2H-aluminum nitride, As at the N position (AsN), charge +3, spin 1/2, about C1 symmetry, nucleus: Al with 3 N at 1.83 to 1.87 Å and 1 As at 2.28 Å, 2.28 Å from the atom with the most spin / r2SCAN on HSE06 geometries (remark: the isotropic part lacks core polarization) / isotropic ²⁷Al hyperfine coupling a -14.1 MHz / axial ²⁷Al hyperfine coupling b (A∥ = a + 2b) 0.22 MHz